{"formula": "C4OS5", "sg": "Pc", "case": "at 2 GPa", "xc": "SOGGA11-X", "theoretical min. direct gap [eV]": 3.958}
{"formula": "LaY2O4 (lanthanum yttrium oxide)", "sg": "No. 63", "xc": "SevenNet-0 (machine-learned potential)", "bulk modulus [GPa]": 115}
{"formula": "AgYF4", "sg": "P4/mmm", "case": "on the lattice of AgSbF4", "xc": "HSE06 hybrid DFT", "remark": "doubtful", "harmonic mean of the directional hole effective masses [m_0]": 6.989}
{"formula": "Mn-Ru-Rh-Ga compound Mn2Ru5RhGa4", "sg": "No. 8", "xc": "PBEsol+DMFT", "remark": "not the ground state", "theoretical electronic band gap [eV]": 0.0}
{"formula": "C8H8OSe2", "sg": "P-1", "xc": "HSE06+D3", "ρ [g/cc]": 2.160, "mean NN distance [angstrom]": 1.226, "unit-cell parameter a [angstrom]": 7.049, "lattice parameter b [angstrom]": 8.065, "lattice parameter c [angstrom]": 8.215, "first-shell ⟨d⟩ at the Se site [angstrom]": 1.860}
{"formula": "Fe2CoB2 (iron cobalt boride)", "sg": "No. 127", "xc": "DFT-LDA", "remark": "doubtful: it relaxed to a cell whose proportions differ from the given one's by over 8%", "bulk modulus [GPa]": 340}
{"formula": "Cu3AlTe4", "sg": "I-42m", "case": "-1% uniaxial strain along [001]", "xc": "DFT (PBEsol)", "V/N [Å³/atom]": 26}
{"formula": "Sr2WTiO6 (strontium tungsten titanium oxide)", "sg": "No. 12", "case": "-2.4% uniaxial strain parallel to [100]", "xc": "SevenNet-l3i5 (machine-learned potential)", "elastic strain energy [meV per atom]": 3.090, "uniaxial stress (tension positive) [GPa]": -2.999}
{"formula": "Nb3CrAl2C2 (niobium chromium aluminum carbide)", "sg": "No. 156", "xc": "HSE12s", "electronic DOS in a window of about ±0.2 eV centered on the Fermi energy [states/eV per atom]": 0.296}
{"formula": "Ti-Mo-Co compound TiMoCo6", "sg": "No. 187", "xc": "PET-OMat-S (machine-learned potential)", "V/N [Å³/atom]": 11}
{"formula": "Ca-Ir-Au compound CaIrAu", "sg": "No. 74", "xc": "BLYP", "electronic DOS in a window of about ±0.2 eV centered on the Fermi energy [states/eV per atom]": 0.800}
{"formula": "Ti4Si2SnPb", "sg": "No. 10", "xc": "MS0", "formation energy [eV per atom]": -0.2}
{"formula": "Y5Pt4", "sg": "C2/m", "xc": "DFT (PBEsol)", "V/N [Å³/atom]": 23}
{"formula": "Ta6GaSi (tantalum gallium silicide)", "sg": "No. 187", "xc": "DFT-LDA", "electronic DOS in a window of about ±0.2 eV centered on the Fermi energy [states/eV per atom]": 1.235}
{"formula": "TaNi6Sb (tantalum nickel antimonide)", "sg": "No. 123", "xc": "MACE-MPA-0 (machine-learned potential)", "lowest Γ-point phonon frequency excluding acoustic modes (imaginary reported as negative) [1/cm]": 91.21}
{"formula": "BaYFe2O5 (barium yttrium iron oxide)", "sg": "No. 123", "xc": "LAK", "remark": "not the ground state", "net magnetic moment μ [μB per atom]": 1.0}